Calculated properties

Crystal; Symmetry; Case; Functional; ΔV/V [%]
niobium vanadium carbide (Nb4VC5); R-3m, No. 166; pressurized to 4 GPa; DFT (PBEsol); -1.215
CuPt-ordered Ga2AsSb; R3m; at 3 GPa; DFT (PBE); -4.952
molybdenum rhenium telluride (MoReTe4); P-6m2, No. 187; pressurized to 1 GPa; rVV10; -2.573
LaMnPS; P4/nmm, No. 129; pressurized to 8 GPa; DFT (PBEsol); -5.993
NaAuC2N2; R-3, No. 148; pressurized to 2.5 GPa; DFT (r2SCAN); -8.595
niobium molybdenum nitride (NbMoN2); P-6m2, No. 187; pressurized to 2.5 GPa; DFT (r2SCAN); -0.735
strontium hafnium titanium oxide (Sr2HfTiO6); P4/mmm, No. 123; pressurized to 3 GPa; DFT (r2SCAN); -1.578
cadmium mercury zinc telluride (Cd3HgZn2Te6); P3m1, No. 156; pressurized to 1.5 GPa; DFT (PBE); -3.631
SrIBr; P4/nmm, No. 129; pressurized to 1.5 GPa; DFT (PBE); -5.281
AgAsSe2; R-3m; at 1 GPa; DFT (r2SCAN); -1.335
La2MoN2O2; P-6m2, No. 187; pressurized to 5 GPa; DFT (PBEsol); -2.863
CaSc2Sn2; P4mm; at 6 GPa; DFT (PBEsol); -14.36
scandium aluminum oxide (ScAlO3); R32, No. 155; pressurized to 2 GPa; DFT (PBEsol); -0.930
HfSSe; P3m1, No. 156; pressurized to 2 GPa; PBE+D3(BJ); -4.755
SrGeO3; R32, No. 155; pressurized to 10 GPa; DFT (PBE); -6.869
ruthenium cobalt silicide (RuCoSi2); P4/mmm, No. 123; pressurized to 6 GPa; DFT (PBEsol); -2.230